First-principles data

r2SCAN+rVV10 gives the reaction Zn-O + NH3 → Zn-NH2 + H-O of one molecule with one Zn-O bond in amorphous InGaZnO4 (at one 1.97 Å bond picked for a low transition state, with the attacked Zn bonded to 5 O, and the leaving O to 2 Zn, 1 Ga and 1 In at angles of 91°, 104° and 148° to the bond, with the molecule beside it, before it reacts) (remark: a learned potential made the glass; other bonds change too) a Bader charge on Zn at the site of attack of 1.26 e, a Bader charge on the leaving O atom of -1.31 e, a net Bader charge on the reacting molecule's N of -1.32 e and a QTAIM charge of the transferred H atom of 0.51 e.